formula; space group; case; theory; remark; result
the aqueous cleavage of the Si-N bond of Si(NH2)2-NH in the ring Si(NH2)2NH(SiH2NH) (a cluster model of silicon nitride) by water; -; 3 further explicit waters, in pure water, associative path; r2SCAN-D4/SMD//B3LYP-D4; "this method missed its lab check; the change with temperature is unreliable; ωB97M-V's Si-N barriers are far below those from measured etch rates"; "log10 of the Eyring rate constant per bond (s⁻¹) in pure water at 80 °C 2.5; log10 of the Eyring rate constant per bond (s⁻¹) in pure water at 160 °C 2.9"
the gas-phase ligand exchange NbF5 + SiH2Cl2 → NbClF4 + SiH2ClF; -; -; PBE0-D3(BJ)//ωB97X-D3(BJ); not checked against measurements; enthalpy of activation at 298 K (singlet pathway, from separated reactants) 44.8 kJ/mol
the gas-phase oxidative addition Ir(acac)(CO)2 + SiH2Cl2 → IrH(SiHCl2)(acac)(CO)2; -; acac: acetylacetonate; transition-state theory with Eckart tunneling on ωB97M-V//ωB97X-D3(BJ); "this method missed its lab check on rates; may be far slower at low pressure"; "log10 of the high-pressure-limit rate constant (cm³ molecule⁻¹ s⁻¹) at 100 °C -22.1; log10 of the high-pressure-limit rate constant (cm³ molecule⁻¹ s⁻¹) at 200 °C -20.6; log10 of the high-pressure-limit rate constant (cm³ molecule⁻¹ s⁻¹) at 300 °C -19.7; log10 of the high-pressure-limit rate constant (cm³ molecule⁻¹ s⁻¹) at 400 °C -19.0"
amorphous oxide with a metal composition of In:Ga:Zn = 2:1:2; -; "O atom (bonded to 3 In and 1 Zn; 3.48 Å from the defect) at an O vacancy holding one H (charge +1; as H on metal; the missing O was bonded to 3 In; nearest metals In at 2.1 Å, In at 2.1 Å, In at 2.6 Å, In at 3.3 Å and Zn at 3.5 Å)"; r2SCAN meta-GGA; "such values missed their lab check; a learned potential made the glass"; "C_Q (e²qQ/h) of ¹⁷O -2.93 MHz; EFG asymmetry parameter η 0.40"
zinc-blende CdTe; F-43m; Fe on Cd's site, with the pure elements as reservoirs; rev-vdW-DF2 with HSE06 band edges; not checked against measurements; "formation energy with the Fermi level at midgap 1.52 eV; stable charge state q at midgap EF 0.00 e"
unmodified WO3(001) in the monoclinic phase; -; ordered monolayer of the amine C8H19N (R-NH2 → RNH2*, R = octyl), coverage 1.84 molecules nm⁻², 1 per surface cell; BEEF-vdW on rev-vdW-DF2 geometries; "this kind of calculation missed its lab check; such changes were mostly too negative"; work function change upon coating (vacuum level shift, no band bending) -1.25 eV
Pt_Nb defect 3.3 Å beneath the Si-terminated (10-12) surface of NbSi2; -; -; rev-vdW-DF2; -; "vertical offset of Pt above the highest atoms of the clean substrate -3.48 angstrom; off-centre displacement of the platinum atom 0.21 angstrom; shortest Pt–Si distance 2.51 angstrom; Bader charge of the platinum atom -1.16 e; largest atomic displacement in the host lattice 0.28 angstrom"
a single Co adatom on bare α-quartz SiO2(0001), closed by siloxane bridges; -; -; transition-state theory on PBEsol with r2SCAN+rVV10's prefactor; the same calculation in r2SCAN+rVV10 missed its lab check on barriers; "k_hop,2 per path, second-easiest direction (T = 25 °C) 7.3e+10 s⁻¹; k_hop,2 per path, second-easiest direction (T = 100 °C) 1.6e+11 s⁻¹"
oxidative attack by aqueous H2O2 on the Ge–H bond of the Ge model cluster GeH(GeH3)2-H; -; 2 extra explicit waters, c(etchant) = 1 mol/L, oxidation in one step; r2SCAN-D4/SMD//B3LYP-D4; this method missed its lab check; "ΔG of the reactant complex vs. separated reactants (25 °C) 26.1 kJ/mol; ΔG(separated reactants → TS) at 25 °C with Ge–O/H–O forming, Ge–H/O–O breaking and 3 H transferring 85.9 kJ/mol; product-complex free energy at 25 °C, referenced to the free reactants -337.6 kJ/mol"
Al(C2H5)2Br* → Al(C2H5)Br* + C2H5* step on the Al-terminated (110) facet of γ-TiAl; -; -; RPBE//rev-vdW-DF2; no saddle, as the path falls straight to the products; "energy barrier of the proposed pathway from the adsorbed reactant 0.00 eV; highest energy on the proposed pathway, relative to the vapour-phase reactant -0.46 eV"
wet-etch step in which aqueous F⁻ together with NH4⁺ breaks the Si-O bond of Si(OSiH3)3-OH (cluster model for SiO2); -; 3 more waters included explicitly, 1 mol dm⁻³ etchant with its components already associated, proceeds associatively; ωB97M-V/SMD//B3LYP-D4; this method missed its lab check; "Δ‡G at 25 °C (greatest increase from the reactants or any preceding local minimum) 65.1 kJ/mol; base-10 logarithm of the per-bond Eyring rate in s⁻¹ at 25 °C and a pre-associated etchant concentration of 1 mol L⁻¹ 1.4"
dissociative electron attachment to gas-phase CHCl3 yielding Cl⁻ and CHCl2; -; -; CCSD(T)//ωB97X-D3(BJ); not checked against measurements; thermochemical threshold at 0 K -0.39 eV
amorphous InGaZnO4 with a low mass density of 5.53 g cm⁻³; -; "O atom (neighbours In at 2.08 Å (which has 4 O), In at 2.18 Å (5 O), In at 2.28 Å (6 O), In at 2.33 Å (5 O); 2.65 Å from the defect) at an O vacancy (charge +2; the missing O was bonded to 3 In and 1 Ga; nearest metals In at 1.7 Å, Ga at 2.5 Å, In at 2.5 Å, In at 2.6 Å and Zn at 3.0 Å)"; LAK on r2SCAN geometries; "such values missed their lab check; a learned potential made the glass; includes a lasting rearrangement of the glass"; "C_Q (e²qQ/h) of ¹⁷O -2.56 MHz; EFG asymmetry parameter η 0.58"
gas-phase dissociative electron attachment e⁻ + Hdmpd → (CH3)2CCHCCH2 + CH3⁻; -; parent molecule: 2,4-dimethyl-1,3-pentadiene; CCSD(T)//ωB97X-D3(BJ); not checked against measurements; thermochemical threshold at 0 K 3.68 eV
gas-phase EI fragmentation pathway CuCl(NH2) + e⁻ → [CuCl]⁺ + NH2 + 2e⁻; -; -; PBE0-D3(BJ)//ωB97X-D3(BJ); "not checked against measurements; the double hybrid and the other functionals disagree"; thermochemical threshold at 0 K 12.37 eV
gas-phase dissociation C2HF5⁻ (much stretched) → C2F5 + H⁻; -; parent molecule: pentafluoroethane; ωB97M-V//ωB97X-D3(BJ); "not checked against measurements; the ion is at best metastable"; D(0 K) 2.78 eV